| Compound | Space group | Functional | Result |
|---|---|---|---|
| NaAgSe | F-43m, cubic | PET-OMAD-S+D3(BJ) (machine-learned potential) | shear modulus (Hill average) 19.18 GPa; Young's modulus (Hill average) 51.20 GPa; elastic constant C11 72.87 GPa; elastic constant C12 40.91 GPa; elastic constant C44 21.67 GPa; Poisson's ratio (Hill average) 0.335 |
| ordered Cs0.5Na0.5AgTe | P-3m1, trigonal | SevenNet-0+D3(BJ) (machine-learned potential) | shear modulus (Hill average) 9.69 GPa; Young's modulus (Hill average) 25.69 GPa; elastic constant C11 51.36 GPa; elastic constant C12 26.49 GPa; elastic constant C13 16.25 GPa; elastic constant C33 24.08 GPa |